DFT results

Within r2SCAN+U shifted to the HSE06 gap, FeV5O12 [P1, #1] is found to have a refractive index at 589 nm in a direction 32° from the b axis of 1.68, a n at 589 nm along the indicatrix axis 37° from the crystallographic c axis of 1.94 and a refractive index at 589 nm nearly parallel to a* of 1.98.
Ca2MnN3 [P-1, #2] was studied in HSE06, where its calculated minimum direct energy gap equals 1.69 eV.
The 193Ir Mössbauer spectrum of Mg6IrZn5 [P2/m, #10] was studied in r2SCAN, where its Ir isomer shift relative to Ir metal equals -0.04 mm/s.
Within r2SCAN, SnP4O11 [P21/c, #14] is found to have an average Bader charge of Sn of 1.68 e, an average Bader charge of P of 3.87 e and an average Bader charge of O of -1.56 e.
Na3Rh(NO2)6 [R-3m, #166] was studied in r2SCAN, where its ab-plane hole mass equals 3.1 m0 and its hole effective mass along the c axis equals 1.9 m0.
Within r2SCAN+U shifted to the HSE06 gap, CoMnGaO4 [P4122, #91] is found to have a zero-frequency electronic refractive index of 2.15, an electronic part of the relative permittivity (εel) of 4.61, a n(589 nm) of 2.24, a double refraction at long wavelengths of 0.003, a Δn at 589 nm of 0.003 and a constringence of 15.
Cu4O(SeO3)3 [P-1, #2] was studied in r2SCAN+U, where its net spin moment equals 0.00 μB/atom.
C5H6ClN3 [P21/c, #14] was studied in r2SCAN+rVV10, where its calculated minimum direct energy gap equals 3.58 eV.